* VF3 [Pm-3m, #221], neutral Cu interstitial (Cu_i), 32-atom supercell, F-rich conditions: r2SCAN meta-GGA E_f 2.07 eV
* GdPt2Ge2 (100) surface [P4/nmm, #129], slab thickness = 8.5 Å: HSE06 hybrid DFT E_vac − E_F 4.24 eV
* AuSi7C8 [P1], middle pair: DFT (PBEsol) pair binding energy (negative = bound) -0.488 eV
* CuInSn [P42/mmc, #131]: DFT (PBEsol) (remark: without LO-TO splitting) ω_max(Γ) 170 cm^-1
* IrBi2O6 [Pc], Sn substituting for Bi (site 2 of 2), 25% Sn: HISS mean density of states in a window of roughly ±0.4 eV centred on E_F 0.145 states/eV per atom
* CuIn [P6/mmm, #191]: WC theoretical VBM–CBM gap 0.00 eV
* c-Hf3N4, Hf-site Mn (MnHf), doped with 8.33% manganese: DFT (PBEsol) unit cell dimension a 6.640 Å, average bond length at the dopant site (8 nearest neighbors) 2.290 Å, volumetric strain based on volume per atom -0.504 %
* NaSbSe2 [C2/m]: HSE06+BSE median optical transition energy 3.061 eV